Simulation summary

| formula | method | remark | d_min(adatom–Pd) at the saddle point of the lowest-energy hopping path [Å] | adatom height at the transition state of the easiest hop, relative to the clean surface's outermost atom [Å] | QTAIM (Bader) charge at the saddle point of the lowest-barrier hop [e] | Hirshfeld spin moment (absolute value) of the diffusing adatom at the top of the lowest hopping barrier [μ_B] |
|---|---|---|---|---|---|---|
| Re/Pd(111) (single adatom) | PBEsol | functionals disagree on its spin | 2.29 | 1.48 | 0.52 | 1.44 |